DFT results

[HSE06] delta-AuSn, rhenium at the tin position, substituted fraction x = 1/16: density of states within about 0.4 eV of the Fermi energy = 0.306 states/eV per atom, spin polarisation near the Fermi level = -0.04 %, largest on-site spin moment = 3.420 μ_B
[r2SCAN+SOC] PtTi3C2 (P63/mmc, No. 194): density of states within about 0.4 eV of the Fermi energy = 0.502 states/eV per atom
[LDA] Zr2Al3 (Fdd2): density of states within about 0.4 eV of the Fermi energy = 0.607 states/eV per atom
[rVV10] SnCuAg2 (P4/mmm, No. 123), neutral copper-site vacancy (VCu), 32-atom simulation cell: density of states within about 0.4 eV of the Fermi energy = 0.312 states/eV per atom